Computed values

At the binary-encounter-Bethe (BEB) theory on G0W0 levels//ωB97X-D3(BJ) level, gaseous ZrCp(OH)2 (name: (cyclopentadienyl)dihydroxozirconium) (remark: not checked against measurements) shows an electron collisional ionisation rate coefficient in a Maxwellian plasma with kT_e = 2 eV of 1.7e-15 m³/s, an electron collisional ionisation rate coefficient in a Maxwellian plasma with kT_e = 3 eV of 8.3e-15 m³/s, an electron collisional ionisation rate coefficient in a Maxwellian plasma with kT_e = 5 eV of 3.9e-14 m³/s and an electron collisional ionisation rate coefficient in a Maxwellian plasma with kT_e = 10 eV of 1.7e-13 m³/s.
At the r2SCAN+rVV10 level, the reaction As(CH3)3(g) → As(CH3)2* + CH3* (dissociative adsorption; As(CH3)2 goes to the As atom and CH3 to the Al atom) at two bonded surface atoms (bare Al and bare As) on bare (110) face of AlAs (1.36 nm² supercell) shows a surface-normal dipole of the simulation cell at the TS minus that of the surface before reaction (positive outwards) of 0.82 e Å and a dipole change Δp along the outward normal, adsorbed products vs. surface before the step of 0.23 e Å.
At the HSE06 level, an O atom (bonded to 1 H at 0.99 Å and 2 Al at 1.79 to 1.83 Å; bonded to the added H; 3.7 Å into the amorphous Al2O3 from the interface) at interstitial H (charge +1; 4.5 Å into the amorphous Al2O3 from the interface) in a stack of β-Ga2O3(-201) capped with amorphous Al2O3 (remark: one small model of the interface; the glass has partly ordered; includes a wider rearrangement of the stack) shows an IAO partial charge on O in the ground state of -0.77 e.
According to r2SCAN+rVV10, the reaction Ti-O + H2 → Ti-H + H-O of one molecule with one Ti-O bond in SrTiO3 in the amorphous state (at the bond giving the lowest saddle point located) (remark: barely checked against measurements; a learned potential made the glass; probably about 0.2 eV too low, to judge by coupled cluster on molecules; the search is unsure in glasses with a metal; reducing the cations instead may be far more favourable; the attacked bond doesn't fully break; includes the molecule's move from another atom, where it may react more easily) has a ΔE‡ relative to the molecule's lowest minimum beside the bond of 0.43 eV.
According to r2SCAN, an interstitial hydrogen atom complexed with molybdenum at the tungsten position (H_i–Mo_W) in 2H-tungsten disulphide (space group P63/mmc) (2H polytype, at the measured lattice, charge 0, Cs symmetry, local vibrational mode: the 3rd highest of 4, a bend or wag of H across its bond to S) has a harmonic vibrational frequency of 595 cm^-1.
According to r2SCAN, an H atom (neighbours In at 1.81 Å (which has 4 O), In at 2.09 Å (4 O); nearest O at 2.38 and 2.59 Å) at an O vacancy holding one H (charge +1; as H on metal; the missing O was bonded to 3 In and 1 Zn; nearest metals In at 2.0 Å, In at 2.3 Å, Zn at 2.6 Å, In at 2.7 Å and In at 3.6 Å) in amorphous ternary oxide containing indium and zinc in a mole ratio of 1 to 3 (remark: such values missed their lab check, which had only other elements; a learned potential made the glass) has a C_Q(²H) of 0.043 MHz and a η (EFG) of 0.57.
At the DD-PBE0 on HSE06 geometries level, silicon at the gallium position complexed with iron at the gallium position (Si_Ga–Fe_Ga) in beta-gallium(III) oxide (charge +1, spin 5/2, on the Ga site with 4 O at a mean 1.84 Å and the Ga site with 6 O at a mean 2.00 Å, about Cs symmetry, nucleus: O with 2 Ga at 1.84 Å and 1 Fe at 1.96 Å, 1.96 Å from the atom with the most spin) shows a ¹⁷O isotropic hyperfine coupling constant of -16.3 MHz, an A_dip(¹⁷O) (A∥ = A_iso + 2A_dip) of -2.04 MHz, a ¹⁷O NQCC of 5.85 MHz and a spin density integrated over the atom's Voronoi cell of 0.114 electrons.
At the HSE06+D3(BJ)//r2SCAN+rVV10 level, a 2-atom Mo cluster on bare Si(100), with buckled dimers (p(2×2)) (lowest form found, unreacted with the surface) (remark: the same calculation in r2SCAN+rVV10 missed its lab check; may include a change of the surface itself; rests on an intact structure that is metastable against reacting with the surface) shows an E_b = (E_slab + n E_atom − E_cluster/slab)/n of 4.45 eV.
At the r2SCAN+rVV10 level, one cobalt atom adsorbed on a 1T-phase HfSe2 monolayer (remark: this method missed its lab check on barriers; may depend on the cell and k-mesh; assumes that the spin changes freely along the path; functionals disagree on its spin) shows a minimum activation energy for surface diffusion by hopping of 0.763 eV.
At the r2SCAN with semicore states level, a Ga atom (bonded to 4 O at 1.82 to 1.88 Å) (the lower in coupling of 2 such) in amorphous InGaZnO4 (cooled at 3 K/ps) (defect-free, quenched sample 6) (remark: such values missed their lab check; a learned potential made the glass; the sign means little, as η is near 1) shows a ⁷¹Ga quadrupolar coupling constant C_Q of 11.4 MHz.
According to RPBE on r2SCAN geometries, Ti substituted at the Mo position in non-crystalline Mo2C (average over sites) (remark: not checked against measurements; a learned potential made the glass; sites were chosen for an easy hop of the host's atom) has a binding energy of the solute–V_Mo pair at neighbouring sites (positive = bound) of 0.09 eV, an E_m into a neighbouring V_Mo of 0.62 eV and a vacancy-hop activation energy relative to Mo self-diffusion (migration barrier difference minus binding energy) of -0.45 eV.
According to G0W0@ωB97X-D3(BJ)//ωB97X-D3(BJ), gaseous Sb(SiMe3) (name: (trimethylsilyl)antimony) (remark: not checked against measurements) has a binding energy of occupied level 13, counted from the highest, with levels of like energy grouped of 22.1 eV and a binding energy of occupied level 14, counted from the highest, with levels of like energy grouped of 23.0 eV.
According to r2SCAN, ruthenium diffusion via vacancies in cubic Ni3Si (trinickel silicide) (space group Pm-3m) (substitutional on the Ni site, paired with V_Ni) (remark: not checked against measurements) has a vacancy–solute binding energy, positive for attraction of 0.15 eV.
According to DD-PBE0 on HSE06 geometries, N on Ge's site next to Si on Ge's site in diamond-cubic Ge (space group Fd-3m) (at the measured lattice, charge 0, spin 1/2, about Cs symmetry, nucleus: Ge with 4 Ge at 2.45 Å, 6.17 Å from the atom with the most spin, mean of 2 alike) (remark: the isotropic part lacks core polarization) has an isotropic component of the germanium-73 hyperfine tensor of -8.08 MHz and a uniaxial part (A∥ − A_iso)/2 of the Ge-73 hyperfine tensor of -1.04 MHz.
According to optB86b-vdW on r2SCAN geometries, niobium diffusion via vacancies in hexagonal MoP (molybdenum phosphide) (space group P-6m2) (substitutional on the Mo site, paired with a Mo vacancy, chemical potentials limited by the elemental phases or spontaneous vacancy formation, competing compounds neglected) (remark: the same calculation in r2SCAN missed its lab check; a structure wasn't relaxed in its final electronic state; diffusion in real samples may be far faster) has an activation energy of diffusion with equilibrium vacancies, Mo-rich of 6.26 eV and an activation energy of diffusion with equilibrium vacancies, P-rich of 4.89 eV.
At the RPBE//rev-vdW-DF2 level, dissociation of adsorbed Ir(CO) into adsorbed Ir and adsorbed CO on Al/Ir-terminated IrAl(110) precovered with 6.8 Al(CH3)/nm² (surface cell area 1.02 nm²) (remark: the barrier may be too high, as the path starts above the reactants' lowest state) shows a forward barrier E_a,fwd, referenced to the adsorbed reactant of 3.27 eV and a ΔE_a,app (covered − clean), with gas-phase reference states of 0.61 eV.
At the B3LYP-D4/C-PCM level, the first intermediate in the aqueous oxidation of the Ge-Ge bond of Ge(OH)F2-GeH3 (a cluster model of germanium) by peracetic acid (3 further explicit waters, etchant at 1 mol/L, multistep oxidation; at this point: with the bond broken and nothing in its place) shows an internuclear distance of the scissile Ge–Ge bond to the leaving group of 6.819 Å.
According to PBEsol on r2SCAN geometries, Co migration by the vacancy mechanism in HfB2 (space group P6/mmm) (on Hf's site, paired with a vacancy of Hf, rich limits set by the pure elements or spontaneous vacancies, ignoring other compounds) (remark: the same calculation in r2SCAN missed its lab check; may not be converged with the cell's size; an upper bound; diffusion in real samples may be far faster) has an activation energy of diffusion with equilibrium vacancies, Hf-rich of 9.87 eV and an activation energy of diffusion with equilibrium vacancies, B-rich of 6.64 eV.
At the PBEsol ΔSCF on r2SCAN+rVV10 geometries level, a Zr atom (in C7H10NZr; bonded to N and 6 C, and to 2 O of the surface) of the adsorbed product of the step O-Zr(C5H5)(NMe2)2* → O-Zr(C5H5)(NMeCH2)* + HNMe2 (earlier: ZrCp(NMe2)3 binds at O-H and loses NMe2 as HNMe2) on monoclinic ZrO2(-111) hydroxylated to 4.5 bridged OH groups/nm² (coverage 0.75 × 10¹⁴ cm⁻²) (remark: its lab check passed, but had no case like this; the product may have lower forms; less sure for a transition metal in a compound) shows a Zr 3d5/2 chemical shift referenced to the substrate's own Zr 3d5/2 line of -1.07 eV.
According to r2SCAN+rVV10, initially bare Pd(111), after adsorbing 3.8 Br per nm² (0.79 nm² cell) (remark: its electronic state is in doubt; r2SCAN+rVV10's magnetism here may be an artefact) has a broken back-bond count per simulation cell of 0.
According to harmonic transition-state theory on optB88-vdW//rev-vdW-DF2, the bond-breaking step that turns adsorbed CH2N into adsorbed CH2 plus nitrogen adatom on Al/Ru-terminated RuAl(110) (remark: the same calculation in rev-vdW-DF2 missed its lab check on barriers) has a log10 of the forward rate coefficient in s⁻¹ at 200 °C of -3.8, a log10 of the forward rate coefficient in s⁻¹ at 300 °C of -0.8, a log10 of the forward rate coefficient in s⁻¹ at 400 °C of 1.3 and a base-10 logarithm of the per-site reverse rate constant in s⁻¹ at 300 °C and unit coverages of -1.4.
According to B3LYP-D4/C-PCM, the first transition state in the aqueous oxidation of the Si-Si bond of SiF-Si at a corner of a ten-atom cage cut from silicon and capped with H, as on a (111) face (a cluster model of silicon) by H2O2 with F⁻ (3 further explicit waters, etchant at 1 mol/L, its parts already together, multistep oxidation; at this point: Si-O forms and 2 H transfers) has an internuclear distance of the scissile Si–Si bond to the leaving group of 2.359 Å, a magnitude of the imaginary wavenumber of 586 cm^-1, a bond-forming Si–O distance of 2.152 Å and a ∠(forming bond, bond to LG) of 82 °.
At the LC-ωPBE-D3(BJ)/SMD//B3LYP-D4 level, the oxidative attack of H2O2 on the Si–Si bond of SiF3–SiH(SiH3)2 (a cluster representing silicon) in water (microsolvated by 3 additional H2O, c(etchant) = 1 mol/L, oxidation in multiple steps) (remark: this method missed its lab check) shows a free energy of the pre-reaction complex with respect to the isolated reactants at 25 °C of 33.5 kJ/mol, a ΔG_TS1 referenced to the separate reactants (Si–O bond making and H transfer, T = 25 °C) of 34.2 kJ/mol, a Gibbs free energy of the intermediate (adduct) relative to the separated reactants at 25 °C of 30.2 kJ/mol, a second transition-state free energy at 25 °C for silicon–oxygen bond formation with hydrogen transfer and cleavage of the Si–Si and O–O bonds, referenced to infinitely separated reactants of 77.1 kJ/mol and a Gibbs free energy of the product complex relative to the separated reactants at 25 °C of -496.7 kJ/mol.
According to HSE06, arsenic at the nitrogen position (As_N) in w-aluminum nitride (total magnetization (μB): 1 for q = +1, 0 for q = 0) has an offset ΔQ of the potential energy curve minima for charge states +1 and 0 of 1.60 amu^½ Å and a largest atom displacement on changing charge state, +1/0 of 0.23 Å.
At the r2SCAN level, F-doped In2O3 (Ia-3, 4.8×10²⁰ cm⁻³, 1.04% of O sites substituted) (periodic dopants in the neutral charge state, lattice vectors of the r2SCAN-relaxed undoped host, spin-orbit effects omitted) (remark: the same calculation in HSE06 missed its lab check) shows an E_F − E_VBM of 2.462 eV, an absorption-edge blueshift of 0.824 eV, an optical effective mass of electrons m*_opt of 0.330 m_e and a Drude plasma frequency of 1.41 eV.
According to r2SCAN+rVV10, the etch step (*N)3Si(OH) + H2O(g) + H2O(g) → (*N)2Si(OH)2 + *NH + H2O(g) (H2O breaking the Si-N back bond, with a second H2O as the proton's relay) on NH2/NH-terminated a-Si3N4 (4.3 NH2 nm⁻², 4.3 NH nm⁻²) (at the silicon atom that originally has one 1.65 Å Si-O bond and 1.73, 1.78 and 1.79 Å Si-N bonds, losing the 1.78 Å bond, 1.16 nm² per cell) (remark: its edge-sharing tetrahedra may be unusually reactive; one patch of a glass that a learned potential made; one site of one small amorphous model; the surface is metastable, as it has a lower form) has a slab HOMO energy vs. vacuum after reaction, with any gas-phase product removed of -5.13 eV, a lowest unoccupied eigenvalue of the reacted slab, referenced to the vacuum level, with no gas-phase products present of -1.25 eV and an outward surface dipole change per cell from before to after the step, with any gas-phase product removed of -0.38 e Å.
At the RPBE//rev-vdW-DF2 level, the dissociation of adsorbed N2O into adsorbed NO and N on CH3-precovered Ru(0001) (5.9 CH3 per nm²) (surface cell area 1.02 nm²) shows a forward barrier E_a,fwd, referenced to the adsorbed reactant of 0.33 eV, a reverse E_a relative to isolated adsorbed products of 2.33 eV, an energy of the activated complex relative to the reactant in the gas phase of 0.12 eV and a ΔE_a,app (covered − clean), with gas-phase reference states of 0.27 eV.
At the RPBE on r2SCAN geometries level, the recoil ejection of SiCl from the surface of Si0.5Ge0.5(100)-(2×1), with one H on each dimer atom, then modified (H replaced by Cl: 3.3 per nm²) (kick along the outward normal to the group SiCl as a whole, which has 3 Si-Ge bonds to the surface and whose Si lies 1.93 Å below the highest atom, 1.22 nm² cell at 0 K) (remark: not checked against measurements) shows a ΔE for removal of neutral SiCl to infinity (all atoms frozen) of 4.93 eV.
At the r2SCAN level, an O atom (bonded to 1 In and 2 Ga; to 2 In and 2 Ga without the defect; 2.51 Å from the defect) at an O vacancy (charge +2; the missing O was bonded to 3 In and 1 Ga; nearest metals In at 2.3 Å, Ga at 2.4 Å, In at 2.6 Å, In at 2.8 Å and In at 3.8 Å) in amorphous ternary oxide containing indium and gallium in a mole ratio of 1 to 1 (remark: not checked against measurements; a learned potential made the glass; without the cell's charged background, about 0.2 eV higher per unit of positive charge; with the core hole its sign may differ) shows a ΔE_B(O 1s, initial state) with respect to the pristine-film O average of 0.77 eV and a change in the atom's initial-state O 1s binding energy on introducing the defect of 0.46 eV.
At the r2SCAN+rVV10 with HSE06 band edges level, iridium at the aluminum position (Ir_Al) in tetragonal ordered Ga0.5Al0.5Sb (space group P-4m2) (chemically ordered alloy, growth conditions giving the lowest formation energy, Δμ(Ir) = -1.59 eV, Δμ(Al) = -0.48 eV with respect to elemental Ir and Al) (remark: a lower state may be missing; not checked against measurements) shows a formation energy in the +1 charge state with the Fermi level at the valence band maximum of 2.87 eV, a formation energy in the 0 charge state with the Fermi level at the valence band maximum of 3.35 eV and a defect formation energy with E_F halfway between the VBM and CBM of 3.35 eV.
At the r2SCAN+rVV10 level, Sr+Si co-substituted AlN in the zinc blende structure (cation site fractions: Sr 8.33%, Si 8.33%) (cell and ions relaxed to zero stress, single Al40Sr4Si4N48 SQS cell) (remark: not checked against measurements) shows a cell length a of 4.440 Å.
At the HSE06 on r2SCAN+rVV10 geometries level, barium and niobium co-doped ZrO2, antipolar orthorhombic phase (Pbca), at 6.25% and 12.5% of cation sites, respectively (cell and ions relaxed to zero stress, single Zr26Nb4Ba2O64 SQS cell) (remark: not checked against measurements) shows a calculated energy band gap (counting any defect levels) of 3.88 eV.